Calculated properties

Cu2HgSnSeS3 (Cm)
functional: HSE
calculated band gap: 0.66 eV

Ba₂As (#225), neutral barium-on-arsenic antisite defect (Ba_As), 24-atom cell
functional: r²SCAN
density of states within about 0.4 eV of the Fermi level: 0.692 states/eV per atom

Sc₂Ag₂C (#166), (101̄1) face, 11.2 Å film
functional: MVS
remark: doubtful: the cells may differ in a second way, such as a distortion that only some of them made, so their differences needn't come from the stated change
work function: 2.97 eV

L12 VCo₃, niobium-on-cobalt substitution (Nb_Co), 1 in 24
functional: r²SCAN
lattice constant a: 3.508 Å
mean distance from the doped site to its 12 nearest neighbours: 2.563 Å
change in volume per atom: 2.780 %